crystal & symmetry & system & method & remark & lowest stable defect charge state [e] \\
\hline
orthorhombic Si$_{2}$CN$_{4}$ & No. 41 & vanadium on the C site & r2SCAN with HSE06 band edges & the carriers may be the host's own; a charge may not be stable; this method missed its lab check & -3 \\